Calculated properties

| formula | space group | system | method | remark | result |
|---|---|---|---|---|---|
| H at an interstitial site in amorphous InGaZnO4 formed by cooling at 270 K/ps | - | N = 168 atoms, sample 4 | DD-PBE0 | a learned potential made the glass; the activation energy is too high, to judge by measurements; the highest saddle's energy is only estimated | percolation threshold energy for long-range hopping above the most stable site, charge state +1 1.46 eV |
| gas-phase dissociative ionization e⁻ + ReO2Me → ReO2⁺ + CH3 + 2 e⁻ | - | - | PBE0-D3(BJ)//ωB97X-D3(BJ) | not checked against measurements; a ground state's spin is unsure | thermochemical threshold E_th(0 K) 12.62 eV |
| RuCl(ads) → Ru(ads) + Cl(ads) on O-covered Ru(0001) (11.8 O atoms/nm²) | - | supercell area of 1.02 nm² | r2SCAN+rVV10//rev-vdW-DF2 | the same calculation in rev-vdW-DF2 missed its lab check on clean surfaces' barriers; the layer rearranges into a higher form than its reference, and a lower one may exist; no saddle, and the path may rise further; the top lies below the separated reactants or products | E_max(proposed path) − E(adsorbed reactant) 0.36 eV; peak energy of the proposed pathway relative to the adsorbed products at infinite separation -0.04 eV |
| YCoIn5 | P4/mmm | structure optimized with r2SCAN | LAK + Boltzmann transport with a constant mean free path | the same calculation in r2SCAN missed its lab check | 295 K ordinary Hall coeff. (low field, B along a, − for electrons, + for holes) 4.17 ×10⁻¹⁰ m³/C; 295 K low-field ordinary Hall coefficient (B along c, electrons negative, holes positive) -2.81 ×10⁻¹⁰ m³/C; orientation-averaged normal Hall coefficient at 295 K (low field, negative for n-type conduction) 1.85 ×10⁻¹⁰ m³/C |
| gaseous RhCp(CO)(SMe2) | - | - | ωB97M-V//PBE0-D3(BJ) | - | spin multiplicity of the ground state 1 |
| gaseous Zr(OEt)4⁺ | - | doublet, cation of: tetraethoxozirconium | ωB97X-D3(BJ) | - | distance from the Zr centre to the nearest ligand O atom 1.883 angstrom; maximum Zr–O distance (central atom to ligand) 2.232 angstrom; minimum O-Zr-O angle 104 °; maximum O-Zr-O angle 113 ° |
| h-BN | P63/mmc | Fe on B's site | HSE06 hybrid DFT | this method missed its lab check | most positive stable charge state 1 e |
| gas-phase reaction TaH(OMe)4 → Ta(OMe)3 + MeOH | - | - | ωB97M(2)//PBE0-D3(BJ) | not checked against measurements; the saddle lies below the separated products | ΔH‡ (298 K), one step 230.8 kJ mol⁻¹ |
| Zr | P63/mmc | I2 stacking fault on (0001), under 2% compressive biaxial strain in the plane | PBEsol on r2SCAN geometries | not checked against measurements | fault energy per unit area 190 mJ/m² |
| Ge_In defect near the interface between amorphous HfO2 and the amorphous In2O3 beneath it | - | d_int = 3.1 Å (in a-In2O3, from interface #1) | HISS | one site in one model; shallow levels aren't counted; includes a wider rearrangement of the stack | stable charge state q at E_F = E_V (amorphous In2O3) 3 e; defect charge state with the Fermi level at the conduction band edge of amorphous In2O3 1 e |
| Cu(111) (clean surface) | - | inhibitor layer of acetone (bound by acetone → C3H5O* + ½ H2), surface cell area 1.48 nm² | r2SCAN+rVV10 | this method missed its lab check on layers' densities and losses; the full layer is unfavourable at 200 °C and 100 Pa | saturation packing density, limited by available sites or by a loss of over 0.5 eV in energy gain relative to the first molecule 4.7 molecules per nm² |
| Si-terminated fluorite CoSi2(111) / one sheet of graphene / Si-terminated fluorite CoSi2(111) junction | - | listed from the bottom up, matched at 3:7:3 surface cells, each crystal's close-packed rows turned from the last one's by 11° then 11°, the two leads aligned, taking the sheet's zigzag rows | rev-vdW-DF2 | the same calculation in r2SCAN missed its lab check; an idealized interface | work of adhesion (between the graphene and the upper CoSi2) 0.35 J/m² |
| amorphous In-Zn mixed oxide with a molar In-to-Zn ratio of 1:2 | - | Zn atom (bonded to 4 O; 3.32 Å from the defect) at an O vacancy (charge 0; the missing O was bonded to 1 In and 3 Zn; nearest metals In at 1.9 Å, Zn at 2.0 Å, Zn at 2.5 Å, Zn at 2.6 Å and Zn at 3.3 Å) | HSE06 on r2SCAN geometries | such values missed their lab check; a learned potential made the glass; the structure isn't a minimum in HSE06; includes a lasting rearrangement of the glass; the sign means little, as η is near 1 | C_Q (e²qQ/h) of ⁶⁷Zn -10.9 MHz |
| W substitution for Ti at the (113) TB of C54 TiSi2 | - | one impurity atom per 0.72 nm², a being the shortest cell edge and c the longest | r2SCAN meta-GGA | not checked against measurements; the fracture surfaces are metastable | change in Griffith work of interfacial separation per solute atom (Rice-Wang, negative if embrittling), solute at the energetically preferred site on either fracture surface -0.07 eV; change in work of separation per unit area (solute at its most stable site on either fracture surface) -0.02 J/m2; ΔE_seg,surf vs substitutional site in bulk TiSi2, most stable site on either fracture surface, negative if bound -0.04 eV |
| wurtzite Zn0.67Mg0.33O doped with Ga (12.5% of cation sites), charge-compensated by cation vacancies (6.25% of cation sites) | - | 0 GPa, one Zn23Mg16Ga6O48 quasirandom supercell, spatially uniform +P to −P switching through P6_3/mmc | DFT-LDA | not checked against measurements | polarization switching barrier 25.4 meV per formula unit; E_reversed − E_initial (dopants fixed in place) 15.4 meV per formula unit |
| amorphous SiO2 with 4.1 OH per nm² | - | reaction O-H* + Si(nPr)Cl3 → O-SiCl3* + C3H8 (first ligand exchange), 1.45 nm² cell | r2SCAN+rVV10 | one patch of a glass that a learned potential made | Bader charge on the reacting O atom in the transition state -1.57 e; Bader charge on the reacting H atom in the transition state 0.55 e; Bader charge on the reacting Si atom in the transition state 3.02 e; Bader charge on the reacting C atom in the transition state -0.67 e |